## SnMgO2 (space group P2_1/m, no. 11)
PBE+D3(BJ) results
hole mass (harmonic mean over directions): 1.115 m_e